First-principles data

Crystal, Space group, Method, Remark, Mixing enthalpy with respect to C2/m MgZnGeO4 and C2/m MgZnSiO4 [meV/atom]
Mg2Zn2SiGeO8, "Cm, monoclinic", DFT-LDA, doubtful: it includes the strain energy of another functional's geometry, 0.820